Crystal & Symmetry & Method & Remark & Energy of mixing ΔE_mix (reference states: BaZnGe and BaMgGe, both in space group P63/mmc) [meV/atom] \\
\hline
barium magnesium zinc germanide Ba4Mg3ZnGe4 & Imm2 & rev-vdW-DF2 & doubtful: it includes the strain energy of another functional's geometry & 9.560 \\